First-principles data

Crystal & System & Theory & Remark & Bader partial charge on the hafnium atom [e] & net Bader charge of all ligands [e] & Outward displacement Δz of the hafnium atom [Å] & Smallest bond length linking the hafnium atom to the surface [Å] & Number of surface atoms still bonded to the Hf atom \\
\hline
amorphous HfF4 & top Hf atom (originally bonded to 6 F) carrying 1 CH3 (the surface has 1 F fewer), 1.39 nm² cell & r²SCAN+rVV10 & one site of one small amorphous model & 2.75 & -0.50 & 0.03 & 2.06 & 4 \\
chlorinated m-HfO2(-111), Cl areal density 9.2 × 10¹⁴ cm⁻² & top Hf atom (originally bonded to 4 O and 3 Cl) carrying 1 acac (the surface has 1 Cl fewer), 1.31 nm² cell & r²SCAN+rVV10 & includes the strain of a crowded layer & 2.60 & -0.55 & 3.72 & 2.47 & 3 \\
adsorbate-free m-HfO2(-111) & top Hf atom (originally bonded to 6 O) carrying 2 Me2amd (the surface has 2 H on its O atoms; Me2amd = N,N'-dimethylacetamidinate), 1.31 nm² cell & r²SCAN+rVV10 & a state may be metastable & 2.64 & -1.26 & 1.44 & 1.97 & 3 \\